Compound & Space group & Functional & Result \\
\hline
CaY$_2$Si$_6$ & P6/mmm & r²SCAN & electric field gradient V$_{zz}$ at Ca -0.31 ×10²¹ V/m²; Ca quadrupolar asymmetry parameter η$_Q$ 0.00; magnitude of e²qQ/h at the Ca site 0.304 MHz; highest ν$_{NQR}$(Ca) 0.065 MHz; electric field gradient V$_{zz}$ at Y -1.92 ×10²¹ V/m²; Y quadrupolar asymmetry parameter η$_Q$ 0.00 \\
CsTlV$_2$O$_6$ & C2/c & r²SCAN & energy separation between the two highest valence bands 0.00 eV \\
La$_3$NiPt$_2$ZnSn$_2$ & Amm2 & r²SCAN & C$_{abs}$/V of a small sphere in water (400–700 nm) 16 μm²/μm³; C$_{abs}$/V of a small sphere in water (700–1350 nm) 4.6 μm²/μm³ \\
Lu$_5$Si$_3$ & P6$_3$/mcm & r²SCAN & ρλ along the worst axis 39.4 ×10⁻¹⁶ Ω m² \\